hexagonal Nb₄WC₂N₃ (P-6m2), Bi_W, substitution level 1/4 by r2SCAN+SOC => density of states within about 0.4 eV of the Fermi energy 0.406 states/eV per atom